First-principles data

compound & symmetry & case & functional & remark & result & measured \\
\hline
Cs4Sn2Cl4IBr3 & Amm2, No. 38 & - & PBEsol & doubtful: the k-mesh, or the interpolation on it, may be too coarse & E_onset (α = 10 μm⁻¹) 1.665 eV; R(589 nm) 8.732 %; refractive index at 589 nm 1.701; absorption index k at 589 nm 0.399 & - \\
Ag2AsOF5 & Imm2 & -2% biaxial strain in the (001) plane & PBEsol & - & E_onset (α = 10 μm⁻¹) 5.083 eV; R(589 nm) 7.197 %; refractive index at 589 nm 1.728; absorption index k at 589 nm 0.080; refractive index at 193 nm 1.882; absorption index k at 193 nm 0.430 & - \\
KNaLiAg3P2 & R3m, No. 160 & cell parameters taken from KNaLiAu3P2 & HSE06 & - & E_onset (α = 10 μm⁻¹) 1.741 eV; refractive index at 589 nm 3.506; refractive index at 193 nm 1.119; absorption index k at 193 nm 1.509 & - \\
BeHgMgS3 & Imm2, No. 44 & - & HSE06 & - & E_onset (α = 10 μm⁻¹) 3.510 eV; R(589 nm) 17.50 %; refractive index at 589 nm 2.438; absorption index k at 589 nm 0.000; refractive index at 193 nm 2.759; absorption index k at 193 nm 0.727 & - \\
chalcopyrite CuGaSe2 & - & - & PBE0 & - & E_onset (α = 10 μm⁻¹) 3.057 eV; R(589 nm) 26.38 %; refractive index at 589 nm 3.108; absorption index k at 589 nm 0.106; refractive index at 193 nm 2.870; absorption index k at 193 nm 1.596 & refractive index 2.74 (single crystal, at 2480 nm, at 0.5 eV) \\
stillwellite-type PbBPO5 & - & -1.2% equibiaxial strain in (10-10) & PBEsol & - & E_onset (α = 10 μm⁻¹) 4.907 eV; R(589 nm) 11.24 %; refractive index at 589 nm 2.009; absorption index k at 589 nm 0.000; refractive index at 193 nm 2.599; absorption index k at 193 nm 0.863 & - \\
chalcopyrite AgAlSe2 & I-42d & +1.6% uniaxial strain along [110], other dimensions held & PBEsol & - & E_onset (α = 10 μm⁻¹) 2.614 eV; R(589 nm) 26.29 %; refractive index at 589 nm 3.085; absorption index k at 589 nm 0.232; refractive index at 193 nm 1.993; absorption index k at 193 nm 2.043 & unstrained AgAlSe2 (chalcopyrite, I-42d): refractive index 2.47 \\
InLaGe2O7 & C2/m & - & PBEsol & - & E_onset (α = 10 μm⁻¹) 4.213 eV; R(589 nm) 11.89 %; refractive index at 589 nm 2.053; absorption index k at 589 nm 0.000; refractive index at 193 nm 2.265; absorption index k at 193 nm 0.834 & - \\